First-principles data

Formula, Space group, Method, Total magnetic moment per atom [μ_B/atom]
Li8Au, I4/mmm, r2SCAN, 0.00
Tl2Ti4SbO4(PO4)5, #5, HSE06, 0.00
NiCd2In, #194, r2SCAN+rVV10, 0.00
Ti2InN, P63/mmc, r2SCAN, 0.00
Bi2InTe4, #166, r2SCAN+rVV10, 0.00
LiAlSe2 (lithium aluminum selenide), #122, r2SCAN+rVV10, 0.00
YSbSe3, #11, r2SCAN+rVV10, 0.00
V5S4, #87, r2SCAN, 0.00